Computed values

crystal; symmetry; system; theory; remark; defect formation enthalpy ΔHf [eV]
GeSi3O8; Cmmm; neutral O vacancy (site 2 of 3), 24-atom cell, from the pure elements; optB86b-vdW; doubtful: it includes the strain energy of another functional's geometry; 5.32
CdTe; P3m1; neutral Te vacancy, 36-atom cell, Cd-rich; PET-OMat-S (machine-learned potential); -; 1.57
MgAl2; P-3m1; neutral Mg interstitial, 24-atom cell, Al-rich; GGA-PBEsol; -; 3.12
Ir2RuSi6; P-3m1; Ru_{Si}^0 defect (next to 4 Ir), 36-atom cell, from the pure elements; r²SCAN; -; 0.96
Sb3ScTe6; Cm; V_{Te}^0 defect (site 4 of 6), 30-atom cell, from the pure elements; PBE+D3(BJ); -; 1.47
zinc-blende GaN; -; V_{N}^0 defect, 32-atom cell, N-rich; r²SCAN; -; 4.38
beta-Si3N4; P63/m; neutral N interstitial, 28-atom cell, Si-rich; GGA-PBE; -; 7.08
ordered Si0.5Ge0.5; Pmma; F_{i}^0 defect, under +3% of biaxial strain in the (010) plane ({110} on the underlying cubic axes), 32-atom cell, Si-rich; GGA-PBEsol; -; -2.01